According to PBEsol, HfTaAsP [P63mc] has a volume of 17 Å³ per atom.